[r²SCAN+U] Gd2Ni2O5 in Pna21: formation energy = -2.46 eV per atom
[DFT (r2SCAN)] Co5SiB2 in I4/mcm, (103) facet: surface energy = 2.48 J/m²
[DFT (r2SCAN)] Ba2Fe3PdGe4 in P42/mcm: magnetic moment = 0.00 μB per atom
[r²SCAN+rVV10] Fe2AlSb in P4mm: density = 6.81 g/cm³, energy above competing phases = 154 meV/atom, cohesive energy = 4.11 eV/atom, states at Fermi level = 0.50 per eV per atom
[r²SCAN+rVV10] MoSi2O7 in P21: density = 3.47 g/cm³, energy above competing phases = 31 meV/atom, cohesive energy = 6.20 eV/atom
[DFT (r2SCAN)] Cu2Zn3O4 in Pc: density = 6.01 g/cm³, energy above competing phases = 40 meV/atom, cohesive energy = 3.84 eV/atom, states at Fermi level = 0.01 per eV per atom
[r²SCAN+rVV10] Bi3GaTe6 in R-3m: density = 7.31 g/cm³, energy above competing phases = 73 meV/atom, cohesive energy = 2.79 eV/atom, states at Fermi level = 0.03 per eV per atom
[DFT (r2SCAN)] Co6B in Pmmn: volume = 10.1 Å³ per atom
[r²SCAN+U] LaV3O6 in P63 (remark: the magnetic order is undecided): magnetic moment = 0.00 μB per atom
[r²SCAN+rVV10] TlCd3O(OH)4F3 in P1, (01-2) facet: surface energy = 0.73 J/m²
[DFT (r2SCAN)] Hf3Si5 in Cmcm: volume = 16.4 Å³ per atom
[r²SCAN+rVV10] NbMoMn3P5 in P-6m2: volume = 14.1 Å³ per atom